{"formula": "orthorhombic GeBrF", "sg": "Pnma", "case": "wavelength: 200, thickness: 2000, diameter: 50, bias: 3, gap: HSE06, bands: semilocal", "xc": "AMSET (on r2SCAN's bands)", "electron mobility in the photodiode [cm²/(V s)]": 7.7, "photodiode hole mobility μh [cm²/(V s)]": 2.7}
{"formula": "orthorhombic Sn2ZrSe4", "sg": "Pbam", "xc": "AMSET (on HSE06's bands)", "electron mobility in the photodiode [cm²/(V s)]": 18.5, "photodiode hole mobility μh [cm²/(V s)]": 31.2}
{"formula": "monoclinic GaScO3", "sg": "C2/m", "case": "wavelength: 193, thickness: 2000, diameter: 50, bias: 3, gap: HSE06, bands: semilocal, electron mobility: 60", "xc": "a device simulation on DFT inputs", "remark": "with an input set by hand", "electron mobility in the photodiode [cm²/(V s)]": 60.0}
{"formula": "orthorhombic InYBa2Te5", "sg": "Cmc2_1", "xc": "AMSET (on r2SCAN's bands)", "electron mobility in the photodiode [cm²/(V s)]": 66.2, "photodiode hole mobility μh [cm²/(V s)]": 21.3}
{"formula": "tetragonal CaSr4O5", "sg": "I4/m", "case": "wavelength: 266, thickness: 2000, diameter: 50, bias: 3, gap: HSE06, bands: semilocal", "xc": "AMSET (on r2SCAN's bands)", "electron mobility in the photodiode [cm²/(V s)]": 37.7, "photodiode hole mobility μh [cm²/(V s)]": 6.0}
{"formula": "inverse spinel Zn2SnO4", "sg": "Imma", "xc": "AMSET (on r2SCAN's bands)", "electron mobility in the photodiode [cm²/(V s)]": 240.0, "photodiode hole mobility μh [cm²/(V s)]": 8.6}
{"formula": "tetragonal HfMgN2", "sg": "I4_1/amd", "xc": "AMSET (on HSE06's bands)", "electron mobility in the photodiode [cm²/(V s)]": 467.9, "photodiode hole mobility μh [cm²/(V s)]": 210.5}
{"formula": "theta-Al2O3", "sg": "C2/m", "xc": "AMSET (on r2SCAN's bands)", "electron mobility in the photodiode [cm²/(V s)]": 233.8, "photodiode hole mobility μh [cm²/(V s)]": 12.4}
{"formula": "trigonal BaGe4O9", "sg": "P321", "case": "wavelength: 193, thickness: 2000, diameter: 50, bias: 3, gap: HSE06, bands: semilocal, electron mobility: 66", "xc": "a device simulation on DFT inputs", "remark": "with an input set by hand", "electron mobility in the photodiode [cm²/(V s)]": 66.0}
{"formula": "HgZn2Te3", "sg": "Cc", "xc": "AMSET (on r2SCAN's bands)", "electron mobility in the photodiode [cm²/(V s)]": 891.1, "photodiode hole mobility μh [cm²/(V s)]": 62.2}
{"formula": "KMgBO3", "sg": "P213", "xc": "AMSET (on r2SCAN's bands)", "electron mobility in the photodiode [cm²/(V s)]": 22.0, "photodiode hole mobility μh [cm²/(V s)]": 1.5}
{"formula": "trigonal In2Mg2Se5", "sg": "P-3m1", "xc": "AMSET (on r2SCAN's bands)", "electron mobility in the photodiode [cm²/(V s)]": 205.8, "photodiode hole mobility μh [cm²/(V s)]": 11.5}
{"formula": "tetragonal AlCuTe2", "sg": "I-42d", "case": "wavelength: 580, thickness: 600, diameter: 10, bias: 0.5, gap: HSE06, bands: semilocal, shift: -0.27", "xc": "AMSET (on r2SCAN's bands)", "remark": "with an input set by hand", "electron mobility in the photodiode [cm²/(V s)]": 268.9, "photodiode hole mobility μh [cm²/(V s)]": 195.6}
{"formula": "trigonal GeSiO4", "sg": "P3_121", "case": "wavelength: 193, thickness: 2000, diameter: 80, bias: 5, gap: HSE06, bands: semilocal", "xc": "AMSET (on r2SCAN's bands)", "electron mobility in the photodiode [cm²/(V s)]": 76.3, "photodiode hole mobility μh [cm²/(V s)]": 2.8}
{"formula": "rhombohedral Sb2TeSe2", "sg": "R-3m", "xc": "AMSET (on r2SCAN's bands)", "electron mobility in the photodiode [cm²/(V s)]": 295.9, "photodiode hole mobility μh [cm²/(V s)]": 128.6}
{"formula": "wurtzite-stannite HgCu2GeS4", "xc": "AMSET (on HSE06's bands)", "electron mobility in the photodiode [cm²/(V s)]": 319.9, "photodiode hole mobility μh [cm²/(V s)]": 24.9}
{"formula": "monoclinic Ga6Se7", "sg": "P2_1/m", "case": "wavelength: 570, thickness: 1500, diameter: 20, bias: 2, gap: HSE06, bands: hse06", "xc": "AMSET (on HSE06's bands)", "electron mobility in the photodiode [cm²/(V s)]": 40.8, "photodiode hole mobility μh [cm²/(V s)]": 7.8}
{"formula": "monoclinic MoSn3O6", "sg": "C2/c", "xc": "AMSET (on r2SCAN's bands)", "electron mobility in the photodiode [cm²/(V s)]": 5.3, "photodiode hole mobility μh [cm²/(V s)]": 1.6}
{"formula": "monoclinic Sc3BiS6", "sg": "P2_1/m", "xc": "AMSET (on r2SCAN's bands)", "electron mobility in the photodiode [cm²/(V s)]": 6.0, "photodiode hole mobility μh [cm²/(V s)]": 12.9}
{"formula": "orthorhombic Pb2CaSrO6", "sg": "Pmc2_1", "case": "wavelength: 248, thickness: 2000, diameter: 50, bias: 3, gap: HSE06, bands: semilocal", "xc": "AMSET (on r2SCAN's bands)", "electron mobility in the photodiode [cm²/(V s)]": 33.9, "photodiode hole mobility μh [cm²/(V s)]": 7.8}
{"formula": "monoclinic NaSbP2S6", "sg": "P2_1", "xc": "AMSET (on r2SCAN's bands)", "electron mobility in the photodiode [cm²/(V s)]": 1.7, "photodiode hole mobility μh [cm²/(V s)]": 3.0}
{"formula": "tetragonal SiSe2", "sg": "I-42d", "xc": "AMSET (on r2SCAN's bands)", "electron mobility in the photodiode [cm²/(V s)]": 62.7, "photodiode hole mobility μh [cm²/(V s)]": 27.2}
{"formula": "rhombohedral InBi3S6", "sg": "R3m", "xc": "AMSET (on HSE06's bands)", "electron mobility in the photodiode [cm²/(V s)]": 74.6, "photodiode hole mobility μh [cm²/(V s)]": 24.7}
{"formula": "tetragonal HgCuAgSiS4", "sg": "I-4", "xc": "AMSET (on HSE06's bands)", "electron mobility in the photodiode [cm²/(V s)]": 121.3, "photodiode hole mobility μh [cm²/(V s)]": 10.4}
{"formula": "triclinic Ga3Ca3N5", "sg": "P-1", "xc": "AMSET (on r2SCAN's bands)", "electron mobility in the photodiode [cm²/(V s)]": 151.4, "photodiode hole mobility μh [cm²/(V s)]": 12.2}
{"formula": "trigonal ZrSeS", "sg": "P3m1", "xc": "AMSET (on r2SCAN's bands)", "electron mobility in the photodiode [cm²/(V s)]": 28.5, "photodiode hole mobility μh [cm²/(V s)]": 46.8}
{"formula": "tetragonal ErPO4", "case": "wavelength: 150, thickness: 2000, diameter: 50, bias: 5, gap: HSE06, bands: semilocal, shift: -2", "xc": "AMSET (on r2SCAN's bands)", "remark": "with an input set by hand", "electron mobility in the photodiode [cm²/(V s)]": 9.9, "photodiode hole mobility μh [cm²/(V s)]": 3.3}
{"formula": "NaInP2Se6", "sg": "Fdd2", "case": "wavelength: 213, thickness: 1000, diameter: 30, bias: 2, gap: HSE06, bands: semilocal", "xc": "AMSET (on r2SCAN's bands)", "electron mobility in the photodiode [cm²/(V s)]": 10.7, "photodiode hole mobility μh [cm²/(V s)]": 1.7}
{"formula": "orthorhombic Bi2Se2S", "sg": "Pnma", "xc": "AMSET (on HSE06's bands)", "electron mobility in the photodiode [cm²/(V s)]": 35.3, "photodiode hole mobility μh [cm²/(V s)]": 12.5}
{"formula": "orthorhombic GeO2", "sg": "Fdd2", "xc": "AMSET (on r2SCAN's bands)", "electron mobility in the photodiode [cm²/(V s)]": 51.4, "photodiode hole mobility μh [cm²/(V s)]": 0.9}
{"formula": "monoclinic PbS3", "sg": "P2_1/m", "xc": "AMSET (on r2SCAN's bands)", "electron mobility in the photodiode [cm²/(V s)]": 17.8, "photodiode hole mobility μh [cm²/(V s)]": 11.1}
{"formula": "MgZnO2", "sg": "Pmc21", "xc": "AMSET (on r2SCAN's bands)", "electron mobility in the photodiode [cm²/(V s)]": 157.7, "photodiode hole mobility μh [cm²/(V s)]": 4.9}